r2SCAN+D3(BJ) gives Sn4SeS5 (Pm) a density of 5.034 g/cc, an average nearest-neighbor distance of 2.650 Å, a length of lattice vector a of 6.712 Å, a cell length b of 3.871 Å, a c-axis lattice parameter of 9.334 Å and a ∠(a, c) of the conventional cell of 103.7 deg. r²SCAN predicts that Mg2MoPt3 intermetallic (P4/mmm) has a density of 13.14 g/cc, an average nearest-neighbor distance of 2.748 Å, a length of lattice vector a of 2.838 Å, a c-axis lattice parameter of 11.45 Å and an avg. NN distance at the Mo site (12 neighbors) of 2.782 Å. r²SCAN gives Sr2AuP (strontium gold phosphide) (Fm-3m) (remark: doubtful: two programs disagree under PBEsol) a density of 6.302 g/cc. r²SCAN gives CrB-type ZrPd a density of 8.617 g/cc, an average nearest-neighbor distance of 2.800 Å, a length of lattice vector a of 3.374 Å, a cell length b of 10.41 Å, a c-axis lattice parameter of 4.339 Å and an avg. NN distance at the Pd site (9 neighbors) of 2.842 Å. r²SCAN gives MgHf3P4 (Pm-3m) a density of 7.843 g/cc, an average nearest-neighbor distance of 2.625 Å, a length of lattice vector a of 5.251 Å and an avg. NN distance at the P site (6 neighbors) of 2.625 Å. r²SCAN predicts that TaP (tantalum phosphide) (R3m) has a density of 11.04 g/cc, an average nearest-neighbor distance of 2.524 Å, a length of lattice vector a of 3.362 Å, a c-axis lattice parameter of 19.54 Å and an avg. NN distance at the Ta site (6 neighbors) of 2.534 Å. Experimentally, TaP (I41md) has a density of 11.143 g/cm³ (X-ray). r²SCAN gives BaAg2Se2 (barium silver selenide) (I4/mmm) a density of 6.778 g/cc, an average nearest-neighbor distance of 2.908 Å, a length of lattice vector a of 4.195 Å, a c-axis lattice parameter of 14.23 Å and an avg. NN distance at the Se site (4 neighbors) of 2.776 Å. GGA-PBEsol gives Ca3Bi2 intermetallic (P-3m1) a density of 5.292 g/cc, an average nearest-neighbor distance of 3.204 Å, a length of lattice vector a of 5.310 Å, a c-axis lattice parameter of 6.916 Å and an average nearest-neighbor distance around Ca (CN = 11) of 3.589 Å. r²SCAN gives Cu3Te2 (copper telluride) (P-3m1) a density of 7.581 g/cc, an average nearest-neighbor distance of 2.618 Å, a length of lattice vector a of 3.986 Å, a c-axis lattice parameter of 7.096 Å and an average distance from the Cu site to its first coordination shell of 2.678 Å. r²SCAN predicts that Mg2AgSb (magnesium silver antimonide) (Fm-3m) has a density of 5.437 g/cc, an average nearest-neighbor distance of 3.022 Å, a length of lattice vector a of 6.979 Å and an avg. NN distance at the Mg site (8 neighbors) of 3.022 Å. r²SCAN gives VTiRh6 intermetallic (P4/mmm) a density of 10.87 g/cc, an average nearest-neighbor distance of 2.664 Å, a length of lattice vector a of 5.369 Å, a c-axis lattice parameter of 3.797 Å and an avg. NN distance at the Ti site (12 neighbors) of 2.697 Å. r²SCAN predicts that TaMo2Ga intermetallic (P4/mmm) has a density of 11.51 g/cc, an average nearest-neighbor distance of 2.686 Å, a length of lattice vector a of 3.340 Å, a c-axis lattice parameter of 5.724 Å and an avg. NN distance at the Mo site (14 neighbors) of 2.943 Å.